Calculated properties

compound & system & functional & remark & ferroelectric switching energy barrier [meV per formula unit] \\
\hline
polar Pca2₁ phase of Hf$_{0.5}$Zr$_{0.5}$O$_{2}$ with 6.25 cat.% Sc and 3.12 cat.% W & zero stress, single Zr$_{15}$Hf$_{14}$Sc$_{2}$WO$_{64}$ SQS cell, homogeneous polarization switching with polar and spacer layers interchanged & HSE06 on r2SCAN+rVV10 geometries & not checked against measurements; may be too low, as this method's own top may lie elsewhere; another path to the same state is lower & 40.2 \\